First-principles data

α-Al2O3 in R-3c, P on Al's site, charge +1, spin 1/2, about C3 symmetry, nucleus: Al with 6 O at 1.84 to 1.96 Å, 3.17 Å from the atom with the most spin, mean of 3 alike by PBEsol on HSE06 geometries (remark: this charge is never the stable one; the isotropic part lacks core polarization) => isotropic ²⁷Al hyperfine coupling a 5.46 MHz, axial ²⁷Al hyperfine coupling b (A∥ = a + 2b) 0.62 MHz
wurtzite AlN in P63mc, C on N's site, charge +1, spin 1, about C1 symmetry, nucleus: Al with 3 N at 1.84 to 1.87 Å and 1 C at 2.04 Å, 2.04 Å from the atom with the most spin by DD-PBE0 on HSE06 geometries (remark: the isotropic part lacks core polarization) => isotropic ²⁷Al hyperfine coupling a -9.11 MHz, axial ²⁷Al hyperfine coupling b (A∥ = a + 2b) 6.52 MHz